First-principles data

| Crystal | Case | Functional | Remark | Result |
|---|---|---|---|---|
| bare monoclinic HfO2(-111) | O atom (bonded to C and Si, and to Hf of the surface; one of 3 alike) of intact adsorbed Si(OEt)4, coverage 0.76 per nm² | r2SCAN+rVV10 | - | bond length O-C 1.45 Å; bond length O-Si 1.75 Å; bond length O-Hf (to the surface) 2.27 Å; height above the adsorbate-free surface's top heavy atom 1.1 Å |
| α-cristobalite SiO2(101) with 4.9 Q³ silanols/nm² | O atom (in a molecule with no bond to the surface; bonded to C and Si; accepting an H bond from O; one of 3 alike) of intact adsorbed SiMe(OMe)3, adsorbed at an areal density of 0.61/nm² | r2SCAN+rVV10 | - | bond length O-C 1.44 Å; bond length O-Si 1.64 Å; hydrogen-bond length from H to its acceptor (accepted from O) 1.76 Å; height above the adsorbate-free surface's top heavy atom 1.4 Å |
| bare bixbyite Y2O3(111) | O atom (bonded to C, and to Y of the surface) of intact adsorbed HCOOH, coverage 0.52 per nm² | r2SCAN+rVV10 | at best metastable, as a reacted form is lower | bond length O-C 1.31 Å; bond length O-Y (to the surface) 2.27 Å; height above the adsorbate-free surface's top heavy atom 1.1 Å |